* α-cristobalite SiO2(101) with 4.9 single silanols per nm², etch step (*O)SiF3 + CF2(g) → SiF3-CF2-*O (CF2 inserting into the Si-O back bond; once the site has reacted with 2 HF), 1.63 nm² cell: r2SCAN+rVV10 zero-point contribution to the activation barrier measured from the adsorbed reactant 0.02 eV, zero-point energy correction to the TS energy with respect to the isolated reactants 0.08 eV, ΔZPE for reactant adsorption 0.06 eV, ZPE correction to the reaction energy (separated reactants → product) 0.11 eV
* monoclinic ZrO$_2$($\bar{1}$11) ALD starting surface with 4.5 bridging hydroxyls (OH) per nm², reaction O-H* + O-HfCl3* → (O)2HfCl2* + HCl (later ligand exchange; following O-H* + HfCl4 → O-HfCl3* + HCl; the grafted Hf is bonded to two O and one OH of the surface), periodic surface cell, 1.33 nm²: r2SCAN+rVV10 (remark: the saddle may be that of another motion) ZPE correction to E$_a$ -0.12 eV
* β-Si$_3$N$_4$(0001) with NH$_2$ and NH coverages of 6.0 and 6.0 nm⁻², etch step (*N)SiF3 + H2(g) → *NH + SiHF3(g) (H2 breaking the last Si-N back bond; once the site has reacted with 2 HF; the site also has a dative bond), supercell cross-section 1.50 nm²: r2SCAN+rVV10 (remark: the reference surface relaxed to a lower form) zero-point contribution to the activation barrier measured from the adsorbed reactant 0.11 eV, zero-point energy correction to the TS energy with respect to the isolated reactants 0.15 eV, ΔZPE for reactant adsorption 0.04 eV, zero-point energy correction to the reaction energy from separated reactants to separated products 0.22 eV
* H-passivated Si(001)-(2×1), reaction H* + H* → H2(g) (recombinative desorption) with one atom from each of two neighbouring top atoms that aren't dimerised (SiH-H and GeH-H), periodic surface cell, 2.36 nm²: r2SCAN+rVV10 ZPE correction to E$_a$ -0.08 eV, ΔZPE of reaction (to separated products) -0.14 eV
* Mo(110) whose terrace holds 3.6 F atoms per nm², etch step *MoO2F + *F → MoO2F2(g) (the Mo is an adatom, and takes F from the terrace), 1.12 nm^2 surface supercell: r2SCAN+rVV10 ΔZPE from the path's initial state to the transition state 0.00 eV
* hydroxylated α-Al$_2$O$_3$(0001) surface (15.3 bridging OH nm⁻²), reaction O-AlMe2* + O3 → O-AlMe(CH2-OOOH)* (oxidant's insertion; following O-H* + AlMe3 → O-AlMe2* + CH4; the grafted Al is bonded to one O and one OH of the surface), periodic surface cell, 1.37 nm²: r2SCAN+rVV10 (remark: an electron probably moves on adsorption; its electronic state is in doubt; the surface has already gained unpaired spins) ZPE contribution to the surface reaction barrier E$_a$, referenced to the adsorbed reactant -0.13 eV, zero-point correction to E$_{ads}$ before reaction 0.00 eV
* Si(001)-(2×1) with spectator H adatoms and a single C atom in the closest equivalent top-layer site without a direct bond to the reaction site, reaction Ge2H6(g) → GeH3* + GeH3* (dissociative adsorption) at the two atoms of one dimer (bare Si and bare Si), periodic surface cell, 2.36 nm²: r2SCAN+rVV10 ZPE contribution to the surface reaction barrier E$_a$, referenced to the adsorbed reactant -0.08 eV, ZPE correction to the transition state energy, referenced to the separated reactants -0.06 eV, zero-point correction to E$_{ads}$ before reaction 0.02 eV
* (101)-oriented anatase TiO$_2$ with a clean surface, reaction MoO2Cl2 → MoO2Cl* + Cl* (dissociative adsorption), periodic surface cell, 1.16 nm²: r2SCAN+rVV10 ZPE contribution to the surface reaction barrier E$_a$, referenced to the adsorbed reactant 0.00 eV, ZPE correction to the transition state energy, referenced to the separated reactants 0.01 eV, zero-point correction to E$_{ads}$ before reaction 0.01 eV, zero-point energy correction to the reaction energy from the separated reactants to the product 0.03 eV
* (001)-(2×1) surface of Ge, clean away from the reaction site, reaction SiH2Cl* → SiH2* + Cl* (decomposition of an adsorbed fragment; the group's Cl moves to a surface Ge atom that is three or more bonds from its site, and its Si atom bonds to a surface Ge atom that is two bonds from its site) at the two atoms of one dimer (Ge-SiH2Cl and Sn-Cl), periodic surface cell, 2.56 nm²: r2SCAN+rVV10 (remark: other bonds change too) ZPE correction to E$_a$ -0.03 eV
* otherwise H-covered Si(001)-2×1, reaction Si2H6(g) → SiH3* + SiH3* (dissociative adsorption; SiH3 goes to the Si atom and SiH3 to the Ge atom) at the two atoms of one dimer (bare Si and bare Ge), 2.36 nm² cell: r2SCAN+rVV10 ZPE contribution to the surface reaction barrier E$_a$, referenced to the adsorbed reactant 0.01 eV, ZPE correction to the transition state energy, referenced to the separated reactants 0.04 eV, zero-point correction to E$_{ads}$ before reaction 0.03 eV, zero-point energy correction to the reaction energy from the separated reactants to the product 0.04 eV
* α-AlF3(01-12) at its sixfold site, ligand transfer F* + CCl4 → Cl* + CFCl3, which hands Cl to a top Al atom (originally bonded to 6 F), 1.92 nm² cell: r2SCAN+rVV10 (remark: the saddle may be that of another motion) zero-point energy contribution to the activation energy from the adsorbed state -0.02 eV, ZPE correction to the transition-state energy (vs. separated reactants) 0.00 eV
* SnF4(001), ligand transfer F* + SiCl2(CH3)2 → Cl* + SiFCl(CH3)2, which hands Cl to a top Sn atom (originally bonded to 6 F), 1.65 nm² cell: r2SCAN+rVV10 zero-point energy contribution to the activation energy from the adsorbed state -0.01 eV, ZPE correction to the transition-state energy (vs. separated reactants) 0.04 eV, ΔZPE of adsorption before reaction 0.04 eV, zero-point energy correction to the reaction energy, from separated reactants to separated products 0.00 eV